Simulation summary

NaLi2LaP2(11-20) surface [P-3m1], d_slab = 10.7 Å by HSE12 → computed band gap 1.8 eV